First-principles data

beta-Si3N4 (#176), v_{N}-H_{i} associate, charge +1, spin 1/2, on the N site with 3 Si at a mean 1.73 Å, about Cs symmetry, nucleus: N with 3 Si at 1.71 to 1.75 Å, 1.71 Å from the atom with the most spin, mean of 2 alike | HSE06 (remark: this charge is never the stable one) | net p spin on the atom (in its PAW sphere) 0.024 electrons
alpha-quartz SiO2 (#154), Ga_{Si}-H_{i} associate, charge +1, spin 1/2, about C1 symmetry, nucleus: O with 1 Si at 1.60 Å and 1 Ga at 1.74 Å, 3.01 Å from the atom with the most spin | HSE06 (remark: HSE06, which gave the structure, may spread the hole too far) | net p spin on the atom (in its PAW sphere) 0.043 electrons
baddeleyite-type HfO2, Ru_{i} center, charge +2, spin 1, about Ci symmetry, nucleus: O with 1 Ru at 2.00 Å and 3 Hf at 2.12 to 2.22 Å, 2.0 Å from the atom with the most spin, mean of 2 alike | HSE06 (remark: the ground state is unsure) | net p spin on the atom (in its PAW sphere) 0.027 electrons
HfZrO4 (Pc), Si on Hf's site, polar orthorhombic phase, Hf and Zr in alternate (001) planes, charge +1, spin 1/2, about C1 symmetry, nucleus: O with 2 Hf at 2.08 to 2.16 Å, 1 Zr at 2.21 Å and 1 O at 2.31 Å, 2.31 Å from the atom with the most spin | HSE06 | net p spin on the atom (in its PAW sphere) 0.226 electrons
theta-Al2O3, F_{O} center, charge 0, spin 1/2, on the O site with 3 Al at a mean 1.79 Å, about Cs symmetry, nucleus: O with 3 Al at 1.76 to 1.87 Å, 3.05 Å from the atom with the most spin | HSE06 (remark: this charge is never the stable one) | net p spin on the atom (in its PAW sphere) 0.015 electrons